Calculated properties

[DFT (r2SCAN)] Hf3GeC in Cmcm: real part of the dielectric constant at a wavelength of 633 nm = 4.4, optical dielectric constant (imaginary part, 633 nm) = 14
[DFT (r2SCAN)] Nb3NiC in Cmcm: real part of the dielectric constant at a wavelength of 633 nm = -3.0, optical dielectric constant (imaginary part, 633 nm) = 24
[DFT (r2SCAN)] Sc2ZrRh5B2 in P4/mbm: real part of the dielectric constant at a wavelength of 633 nm = 5.1, optical dielectric constant (imaginary part, 633 nm) = 17
[DFT (r2SCAN)] ZrAlSi in Cmcm: real part of the dielectric constant at a wavelength of 633 nm = 5.8, optical dielectric constant (imaginary part, 633 nm) = 25
[DFT (r2SCAN)] Nb4Ni4Si7 in I4/mmm: real part of the dielectric constant at a wavelength of 633 nm = 2.4, optical dielectric constant (imaginary part, 633 nm) = 21
[DFT (r2SCAN)] CaPt2InGe in P4/nmm: real part of the dielectric constant at a wavelength of 633 nm = -10, optical dielectric constant (imaginary part, 633 nm) = 13
[DFT (r2SCAN)] dititanium nitride (Ti2N) in P-3m1: real part of the dielectric constant at a wavelength of 633 nm = 2.7, optical dielectric constant (imaginary part, 633 nm) = 21
[DFT (r2SCAN)] Nb2Cr3Si in R-3m: real part of the dielectric constant at a wavelength of 633 nm = 1.0, optical dielectric constant (imaginary part, 633 nm) = 31
[DFT (r2SCAN)] ThRhH6 in R-3m: real part of the dielectric constant at a wavelength of 633 nm = 3.3, optical dielectric constant (imaginary part, 633 nm) = 3.0
[DFT (r2SCAN)] PdPtAgSn in F-43m: real part of the dielectric constant at a wavelength of 633 nm = -5.6, optical dielectric constant (imaginary part, 633 nm) = 6.9
[DFT (r2SCAN)] Heusler LiNi2Sn: real part of the dielectric constant at a wavelength of 633 nm = -4.6, optical dielectric constant (imaginary part, 633 nm) = 11
[DFT (r2SCAN)] Sr2AgZn4In3 in P-4m2: real part of the dielectric constant at a wavelength of 633 nm = -7.8, optical dielectric constant (imaginary part, 633 nm) = 20
[DFT (r2SCAN)] Ba2Pd4AgGe3 in P-4m2: real part of the dielectric constant at a wavelength of 633 nm = -7.1, optical dielectric constant (imaginary part, 633 nm) = 12
[DFT (r2SCAN)] SrMg2Zn2Sn2 in R-3m: real part of the dielectric constant at a wavelength of 633 nm = 7.5, optical dielectric constant (imaginary part, 633 nm) = 27
[DFT (r2SCAN)] CaPd2Al in Pmmn: real part of the dielectric constant at a wavelength of 633 nm = -9.2, optical dielectric constant (imaginary part, 633 nm) = 9.6
[DFT (r2SCAN)] Zr3Si2 in P4/mbm: real part of the dielectric constant at a wavelength of 633 nm = 2.8, optical dielectric constant (imaginary part, 633 nm) = 19
[DFT (r2SCAN)] Ir2ZrGe in Cmcm: real part of the dielectric constant at a wavelength of 633 nm = 8.3, optical dielectric constant (imaginary part, 633 nm) = 23
[DFT (r2SCAN)] LaScMg6 in P4/mmm: real part of the dielectric constant at a wavelength of 633 nm = -6.1, optical dielectric constant (imaginary part, 633 nm) = 16
[DFT (r2SCAN)] Sr2Ag6Al3 in R-3c: real part of the dielectric constant at a wavelength of 633 nm = -10, optical dielectric constant (imaginary part, 633 nm) = 18
[DFT (r2SCAN)] Y3Zn9Al2 in Immm: real part of the dielectric constant at a wavelength of 633 nm = -5.0, optical dielectric constant (imaginary part, 633 nm) = 19
[DFT (r2SCAN)] Ca3Hf2ZrAs6 in C2/m: real part of the dielectric constant at a wavelength of 633 nm = 3.3, optical dielectric constant (imaginary part, 633 nm) = 16
[DFT (r2SCAN)] Sc2Ni2Cu in P4/mbm: real part of the dielectric constant at a wavelength of 633 nm = -5.5, optical dielectric constant (imaginary part, 633 nm) = 21
[DFT (r2SCAN)] Y4PtAg3 in Pmm2: real part of the dielectric constant at a wavelength of 633 nm = -8.5, optical dielectric constant (imaginary part, 633 nm) = 9.7
[DFT (r2SCAN)] BaCu4SbAs2 in P4/mmm: real part of the dielectric constant at a wavelength of 633 nm = -1.7, optical dielectric constant (imaginary part, 633 nm) = 7.1
[DFT (r2SCAN)] Ca6AuZn5 in Cmmm: real part of the dielectric constant at a wavelength of 633 nm = -4.7, optical dielectric constant (imaginary part, 633 nm) = 4.8
[DFT (r2SCAN)] ScHfPSe in R3m: real part of the dielectric constant at a wavelength of 633 nm = 0.34, optical dielectric constant (imaginary part, 633 nm) = 10
[DFT (r2SCAN)] Mg5In3 in Cmmm: real part of the dielectric constant at a wavelength of 633 nm = -35, optical dielectric constant (imaginary part, 633 nm) = 24
[DFT (r2SCAN)] Y3ZrCu4 in P4/mmm: real part of the dielectric constant at a wavelength of 633 nm = -2.5, optical dielectric constant (imaginary part, 633 nm) = 9.0
[DFT (r2SCAN)] PdCuP in F-43m: real part of the dielectric constant at a wavelength of 633 nm = -7.8, optical dielectric constant (imaginary part, 633 nm) = 1.6
[DFT (r2SCAN)] Sr2Pd4Sb3P in P-4m2: real part of the dielectric constant at a wavelength of 633 nm = -7.3, optical dielectric constant (imaginary part, 633 nm) = 8.1
[DFT (r2SCAN)] HfCoZn3 in P2_1/m: real part of the dielectric constant at a wavelength of 633 nm = -1.3, optical dielectric constant (imaginary part, 633 nm) = 25
[DFT (r2SCAN)] CuInTiSe3 in P2_1/m: real part of the dielectric constant at a wavelength of 633 nm = 11, optical dielectric constant (imaginary part, 633 nm) = 14